DFT results

[HISS] Ag6SbAsO8 [P23] (remark: doubtful: the cell and its end members may not have kept one structure): mixing energy relative to Ag3AsO4 and Ag3SbO4 in the P-43n structure = 4.893 meV atom⁻¹